First-principles data

Within r2SCAN, Si$_{7}$C (space group Pm) (biaxially strained by +2% in the (100) plane) is found to have a longest Si–neighbour distance in the first coordination sphere of 2.484 Å and a relative change in the (100) interplanar spacing of -0.509 %.

SiI$_{3}$At (space group Pmn2$_{1}$) was studied in HSE06+D3, where its longest Si–neighbour distance in the first coordination sphere equals 2.523 Å.

Ti4MoSi3 (space group Cmmm) (at 8 GPa) was studied in r2SCAN, where its longest Si–neighbour distance in the first coordination sphere equals 2.975 Å and its volume strain ε$_{V}$ equals -4.415 %.

ZrSi2 (space group Cmcm) (-1% biaxial strain in the (010) plane) was studied in r2SCAN, where its longest Si–neighbour distance in the first coordination sphere equals 2.984 Å and its relative change in the (010) interplanar spacing equals 0.785 %.